SrGa2 (P6/mmm) was studied in PBEsol, where its DOS near EF (about ±0.4 eV) equals 0.454 states/eV per atom.
As incorporated on the Si sublattice (5-fold site) in In2CaSi2 (P2, no. 3) (1 in 12) was studied in PBEsol, where its DOS near EF (about ±0.4 eV) equals 0.205 states/eV per atom.
Within PBEsol, Ti2CN (R-3m) is found to have a DOS near EF (about ±0.4 eV) of 0.312 states/eV per atom.
Within r2SCAN, a neutral In vacancy defect in GaInTe2 (P4/mmm, no. 123) (32-atom cell) is found to have a DOS near EF (about ±0.4 eV) of 0.380 states/eV per atom.
Within r2SCAN, a neutral Ni vacancy defect in Ni2Si (Fm-3m, no. 225) (24-atom cell) (remark: doubtful) is found to have a DOS near EF (about ±0.4 eV) of 0.509 states/eV per atom.
Within PBEsol, Ge incorporated on the C sublattice in WC (Immm, no. 71) (under -1.5% of biaxial strain in the (110) plane, 1 in 16) is found to have a DOS near EF (about ±0.4 eV) of 0.474 states/eV per atom.
Within LDA, a substitutional Au impurity in face-centered cubic Ni (1 in 27) is found to have a DOS near EF (about ±0.4 eV) of 1.508 states/eV per atom, a spin polarization near EF of -62.56 % and a maximum local spin moment of 0.665 μB.
Within optB88-vdW, Cu5Ni5CeLa (Amm2, no. 38) is found to have a DOS near EF (about ±0.4 eV) of 1.046 states/eV per atom.
Pt3Fe (Pmmm, no. 47) was studied in PBE, where its DOS near EF (about ±0.4 eV) equals 1.043 states/eV per atom, its spin polarization near EF equals -11.69 % and its maximum local spin moment equals 3.106 μB. Experiment gives Pt3Fe (Pm-3m) an ordered moment of 3.3 μB (for Fe).
Hf substituting for Ti (next to 3 Ge and 7 Si) in Ti2GeSi3 (C2) (1 in 12) was studied in optB88-vdW, where its DOS near EF (about ±0.4 eV) equals 0.360 states/eV per atom.
Within PBEsol, a neutral Zr vacancy defect (site 1 of 4) in Zr6CN5 (P2/m, no. 10) (24-atom cell) is found to have a DOS near EF (about ±0.4 eV) of 0.235 states/eV per atom.
Ge incorporated on the B sublattice in ScBSe3 (I-4m2, no. 119) (under -1.5% of biaxial strain in the (001) plane (on the ordered crystal's own axes), 1 in 5) was studied in PBE (remark: doubtful: the average over energy may be far from the value at the Fermi level itself, and can even change the other way), where its DOS near EF (about ±0.4 eV) equals 0.251 states/eV per atom.
Within r2SCAN, NbTiSr2O6 (P4/mmm, no. 123) is found to have a DOS near EF (about ±0.4 eV) of 0.201 states/eV per atom.
BeGeAsP (Pm) was studied in LDA, where its DOS near EF (about ±0.4 eV) equals 0.063 states/eV per atom.
Neutral H at an interstitial site in W2Nb (I4/mmm, no. 139) (under -1.6% of biaxial strain in the (001) plane, 27-atom cell) was studied in PBE, where its DOS near EF (about ±0.4 eV) equals 0.412 states/eV per atom.
Within LDA (VWN), Ge incorporated on the Sn sublattice in Zr2CSn MAX phase (P63/mmc, no. 194) (25% Ge) is found to have a DOS near EF (about ±0.4 eV) of 0.381 states/eV per atom.
Within GFN1-xTB (tight binding), a neutral S vacancy in TiMoSSe3 (P3m1) (24-atom cell) (remark: doubtful: it relaxed to a cell whose proportions differ from the given one's by over 8%) is found to have a DOS near EF (about ±0.4 eV) of 0.592 states/eV per atom.
Pt3Zr2S2Se8 (P-3m1, no. 164) was studied in GFN1-xTB (tight binding) (remark: doubtful: it relaxed to a cell whose proportions differ from the given one's by over 8%), where its DOS near EF (about ±0.4 eV) equals 0.527 states/eV per atom.
A neutral Mg vacancy defect (site 2 of 7) in ZrMg14Li (Amm2, no. 38) (32-atom cell) was studied in rev-vdW-DF2, where its DOS near EF (about ±0.4 eV) equals 0.501 states/eV per atom.
MoVN2 (P63/mmc, no. 194) was studied in r²SCAN+rVV10, where its DOS near EF (about ±0.4 eV) equals 0.272 states/eV per atom.
A neutral native Ti interstitial in Ti (P6/mmm, no. 191) (36-atom cell) was studied in PBEsol, where its DOS near EF (about ±0.4 eV) equals 1.121 states/eV per atom.
A neutral Ti vacancy defect in TiScN2 (Pmmn, no. 59) (32-atom cell) was studied in LDA, where its DOS near EF (about ±0.4 eV) equals 0.197 states/eV per atom.
Within LDA, a neutral native Zr interstitial in FeZr2 (I4/mcm, no. 140) (24-atom cell) is found to have a DOS near EF (about ±0.4 eV) of 1.080 states/eV per atom.
Within PBE, Y2NP (R-3m, no. 166) is found to have a DOS near EF (about ±0.4 eV) of 0.147 states/eV per atom.